r2SCAN meta-GGA run on In4Ca in C2/m finished: interband imaginary permittivity ε″ at 0.5 eV = 47, interband imaginary permittivity ε″ at 0.75 eV = 41, interband imaginary permittivity ε″ at 1 eV = 42, interband imaginary permittivity ε″ at 1.25 eV = 44, interband imaginary permittivity ε″ at 1.5 eV = 38, interband imaginary permittivity ε″ at 2 eV = 35
r2SCAN meta-GGA run on V2UPbO9 in P2_1/c finished: energy separation between the two highest valence bands = 0.00 eV
r2SCAN meta-GGA run on Mn2VTi3 in P4/mmm finished: Ti 3d electron count per atom (filled states) = 3.0, Ti 3d-band center vs. EF (occupied states) = -1.61 eV, V 3d electron count per atom (filled states) = 3.9, V 3d-band center vs. EF (occupied states) = -1.59 eV, Mn 3d electron count per atom (filled states) = 5.8, Mn 3d-band center vs. EF (occupied states) = -2.20 eV
r2SCAN meta-GGA run on ordered HfGa0.5Al0.5 in P2_1/m finished: average Bader volume of Hf = 17.1 Å³, average Bader volume of Ga = 22.9 Å³, average Bader volume of Al = 16.8 Å³